First-principles data

Within DD-r²SCANH, a C dopant on a Se site in zincblende zinc(II) selenide (F-43m, cubic) (x_C = 6.25%) is found to have a computed ε(lowest unoccupied) − ε(highest occupied) of 0.000 eV.

W substituting for Ga in zinc-blende GaP (F-43m) (1 in 16) was studied in hybrid DFT (HSE06), where its computed ε(lowest unoccupied) − ε(highest occupied) equals 0.000 eV, its total spin magnetic moment of the cell equals 1 μ_B and its largest single-site spin moment (m_max) equals 0.617 μ_B.